Simulation summary

According to r2SCAN, the tetragonal InZn₂Zr(100) surface in P4/mmm has a surface formation energy of 1.6 J/m^2.
According to r2SCAN, the orthorhombic AlIr₄Sc₃(001) surface in Pmmm has a surface formation energy of 2.1 J/m^2.
According to r2SCAN, the (001) surface plane of cuprostibite (Cu₂Sb) has a surface formation energy of 0.5 J/m^2.
At the r2SCAN+rVV10 level, the (110) surface of In4BiTe2 in I41/amd shows a surface formation energy of 0.4 J/m^2.
At the r2SCAN level, the (100) surface of Fe2Pt3 in Fdd2 shows a surface formation energy of 1.7 J/m^2.
According to r2SCAN, the trigonal MnO₆SnTe(011̄1) surface in P321 has a surface formation energy of 1.0 J/m^2.
According to r2SCAN, the cubic CMgSc₃(100) surface in Pm3̄m has a surface formation energy of 1.2 J/m^2.
According to r2SCAN+rVV10, the orthorhombic O₃PbRb₂(111) surface in Cmc2₁ has a surface formation energy of 0.6 J/m^2.